Computed values

According to r²SCAN, missing O atom near the interface of amorphous SiO2 with amorphous InGaZnO4 (0.8 Å into the amorphous InGaZnO4 from interface 1, total charge 0, reaction: among the atoms of the O vacancy + H2, a step that breaks Ga-H, In-O, In-O, In-Si and O-H and forms Ga-H, In-O, In-O and Si-H) (remark: one path at one site in one model; not checked against measurements) has an initial-state energy on the reaction path, measured from the bare neutral site and isolated H2 of -0.42 eV and an energy of the final state with respect to the neutral site plus free H2 of -0.70 eV.
At the HISS level, a regular Al–O bond near the amorphous Al2O3/bixbyite In2O3(001) heterojunction (2.8 Å into the amorphous Al2O3 from interface 1, total charge 0, reaction: Al-O + H2 → Al-H + H-O) (remark: one path at one site in one model; the bonds that change differ from those named; not checked against measurements) shows an initial-state energy on the reaction path, measured from the bare neutral site and isolated H2 of 1.06 eV, an apparent reaction barrier measured from the isolated neutral site and gaseous H2 of 2.04 eV and an energy of the final state with respect to the neutral site plus free H2 of 1.21 eV.